## amorphous SiO$_2$ with 4.1×10¹⁴ OH/cm², reaction [C5H9O2]* + Mo(CO)6 → [C5H9O2]Mo(CO)5* + CO at a full inhibitor layer of pivalic acid (bound by tBuCOOH + OH* → C5H9O2* + H2O; 2.8 per nm²), less one molecule per cell,, 1.45 nm² supercell
r²SCAN+rVV10 results
remark: an unconfirmed saddle; one patch of a glass that a learned potential made; the slab has a lower form
TS bond length of the reacting Mo–O pair: 2.71 Å
TS bond length of the reacting Mo–C pair: 2.86 Å

## amorphous InGaZnO4 (cooled at 3 K/ps), In atom (bonded to 7 O at 2.14 to 2.43 Å), defect-free, quenched sample 2
r²SCAN results
remark: such values missed their lab check, which had only other elements; a learned potential made the glass; the sign means little, as η is near 1
indium-115 quadrupolar coupling C_Q: -147 MHz
EFG asymmetry parameter η: 0.94

## I2 stacking fault on (0001) in a random wurtzite Al0.917Sc0.083N alloy, unsegregated
HSE06 on r²SCAN geometries results
remark: the same calculation in r2SCAN missed its lab check
stacking fault energy (SFE): 294 mJ/m²

## Ba-substituted perovskite SrTiO$_3$ (1 Ba on Sr sites per 8 formula units), sp. gr. R3m, zero-stress lattice held fixed, one domain at 0 K, pseudocubic a, b, c from shortest to longest
r²SCAN+rVV10 with PBEsol's Born charges and ε∞ results
remark: this method missed its lab check; functionals disagree over twofold along one direction; functionals disagree on how polar it is; the cell is polar, so this may be a frozen ferroelectric's response; omits the quantum motion that keeps real SrTiO3 non-polar
smallest principal value of the zero-frequency dielectric tensor: 181
middle principal value of the diagonalised static permittivity tensor: 406
largest principal static dielectric constant: 406